Computed values

When CrWN2 (space group P3m1) (P3m1 order with 6% unlike pairs) is calculated with DFT-PBE (remark: doubtful), the energy relative to the P63/mmc order is 56.88 meV/atom.

We ran PBEsol+D3(BJ) on ordered Na0.5Li0.5S (space group P3m1, #156) and found that its energy relative to the P63/mmc order is 15.47 meV/atom.

When NaNbO2 (space group P-3m1) is calculated with revPBE (remark: doubtful: it includes the strain energy of another functional's geometry), the energy relative to the P63/mmc order is 569.3 meV/atom.

We ran DFT-PBE on LiNbS2 (space group P-6m2, #187) (remark: doubtful: it includes the strain energy of another functional's geometry) and found that its energy relative to the P63/mmc order is 287.4 meV/atom.

When TiMoN2 (space group P3m1, #156) is calculated with DFT (LDA) (remark: doubtful: it includes the strain energy of another functional's geometry), the energy relative to the P63/mmc order is -2.180 meV/atom.